{"compound": "low-density non-crystalline InGaZnO₄ (mass density 4.75 g/cm³)", "system": "O atom (bonded to 1 In, 1 Ga and 1 Zn at 1.83 to 2.09 Å) (the higher in coupling of 2 such), quenched sample no. 7, free of defects", "method": "HSE06 on r2SCAN geometries", "remark": "such values missed their lab check; a learned potential made the glass", "electric quadrupole coupling constant C_Q of the O-17 nucleus [MHz]": 5.34}